Calculated properties

compound & system & theory & remark & nuclear quadrupole coupling constant of lithium-7 [MHz] & η \\
\hline
hexagonal GaN & Li-Fe pair (Li_{Ga}–Fe_{Ga}), charge 0, spin 5/2, about C1 symmetry, nucleus: Li with 4 N at 1.93 to 2.30 Å, part of the defect, 3.17 Å from the atom with the most spin & hybrid DFT (HSE06) & the ground state is unsure; may be spin-contaminated; the sign means little, as η is near 1 & 0.31 & 0.96 \\